First-principles data

* CsBi2 (space group #227): MACE-MPA-0 (machine-learned potential) formation enthalpy -0.29 eV/atom
* Sr3TiGeO7 (space group #107): r2SCAN+rVV10 formation enthalpy -3.07 eV/atom
* Y2ScInN4 (space group Pmm2): HSE06 formation enthalpy -1.39 eV/atom
* Sc2O3 (space group #167): LDA (remark: doubtful: it includes the strain energy of another functional's geometry) formation enthalpy -4.03 eV/atom [lab value: Sc2O3 (Ia-3): formation enthalpy = -455.4 kcal/mol (298 K)]
* Y4SiGeTe2 (space group #74), Imma-ordered, unlike-pair fraction 62%: PBEsol formation enthalpy -1.17 eV/atom
* LaCu5 (space group F-43m): OFR2 formation enthalpy -0.10 eV/atom [lab value: LaCu5 (P6/mmm): formation enthalpy = -75.7 kJ/mol (298 K)]
* Ru2NiPdSi2 (space group #123): LAK (remark: doubtful: it includes the strain energy of another functional's geometry) formation enthalpy -0.25 eV/atom
* NbWMoS6 (space group #8): HSE06 (remark: doubtful: it includes the strain energy of another functional's geometry) formation enthalpy -0.99 eV/atom
* ScB4Sb5 (space group #82): HSE06 formation enthalpy 0.38 eV/atom
* TiNi2Al5 (space group #8): r2SCAN formation enthalpy -0.37 eV/atom
* Pb2SeS3 (space group #26): HSE06 (remark: doubtful: it includes the strain energy of another functional's geometry) formation enthalpy -0.31 eV/atom
* FeCoRuGe (space group P3m1), P3m1 order with 33% unlike pairs: PBEsol formation enthalpy -0.14 eV/atom
* Hf2TaSe3Te3 (space group #156): SevenNet-l3i5 (machine-learned potential) (remark: doubtful: it includes the strain energy of another functional's geometry) formation enthalpy -0.88 eV/atom
* CeNiAlGa3 (space group #63): r2SCAN formation enthalpy -0.54 eV/atom
* K2In2IBr5 (space group P1): PBEsol formation enthalpy -1.24 eV/atom
* ZrRuAs (space group #189): PET-OMat-S (machine-learned potential) formation enthalpy -0.84 eV/atom
* K2SrPbSn2O7 (space group P3): LAK formation enthalpy -1.90 eV/atom
* Mg2Ga2O2Se3 (space group P-3m1): optPBE-vdW formation enthalpy -1.43 eV/atom
* pyrite-type MgSe2 (space group #205): LDA formation enthalpy -0.86 eV/atom
* MnFe2PtNi2 (space group #99): PBEsol (remark: doubtful) formation enthalpy -0.05 eV/atom
* Sr4Ag3Ga (space group #25): PBEsol formation enthalpy -0.30 eV/atom
* LaPtPdAl2 (space group #129): MS-PBEl formation enthalpy -1.07 eV/atom
* Cu2InAlSe4 (space group Ama2): PET-OMat-S (machine-learned potential) formation enthalpy -0.50 eV/atom
* Ir2Ta (space group #62): HSE06 formation enthalpy -0.79 eV/atom